DFT results

## Pt3AgCu8, (001) film, about 13 Å thick ({111} on the underlying cubic axes), with Ni for the outermost Cu
DFT (PBEsol) results
spin polarisation near the Fermi level: -23.24 %

## Co3Ni4Al7 in Pm, neutral Co-on-Ni antisite (site 1 of 4), 28-atom cell
DFT (r2SCAN) results
spin polarisation near the Fermi level: 11.26 %
net spin moment of the cell: 6.046 μB
largest spin moment on one atom: 0.998 μB

## Mn4CoAl5 in No. 123, (110)-oriented surface, 7.8 Å thin film
hybrid DFT (HSE06) results
remark: doubtful
spin polarisation near the Fermi level: -43.33 %

## MnGaGe in No. 139, (001)-oriented surface, 11.5 Å thin film
HSE12s results
remark: doubtful
spin polarisation near the Fermi level: -29.90 %

## L12 MnPt3 in No. 221, Bi dopant on a Mn site (Bi_Mn), 1 out of 8
DFT (PBEsol) results
spin polarisation near the Fermi level: 29.56 %
net spin moment of the cell: 29.99 μB
largest spin moment on one atom: 3.827 μB

## MnAu2Zn in No. 225, (110)-oriented surface, 4.4 Å thin film
optPBE-vdW results
remark: doubtful
spin polarisation near the Fermi level: -34.80 %

## CaRuFeSi2 in No. 119, neutral Ru vacancy (V_Ru), supercell of 25 atoms
DFT-LDA results
spin polarisation near the Fermi level: -15.64 %
net spin moment of the cell: 2.017 μB
largest spin moment on one atom: 0.987 μB

## TaMn2Si in No. 225, Ga dopant on a Si site (Ga_Si), 1 out of 8
HSE12 results
spin polarisation near the Fermi level: -99.99 %
net spin moment of the cell: 9 μB

## CoNi3Cu2 in P4mm, (110) surface, 7.0 Å film
r2SCAN+rVV10 results
remark: doubtful
spin polarisation near the Fermi level: -70.71 %

## cubic perovskite BaFeO3
DFT (r2SCAN) results
remark: doubtful
spin polarisation near the Fermi level: 35.07 %

## Heusler LiNi2Ge in No. 225, Mn dopant on a Ni site (Mn_Ni), 1 out of 16
hybrid DFT (HSE06) results
spin polarisation near the Fermi level: 23.59 %
largest spin moment on one atom: 4.234 μB

## TiCrIr6 in No. 187, neutral Cr on the Ir site (Cr_Ir) (site 2 of 2), supercell of 24 atoms
DFT (r2SCAN) results
spin polarisation near the Fermi level: 12.45 %
largest spin moment on one atom: 2.564 μB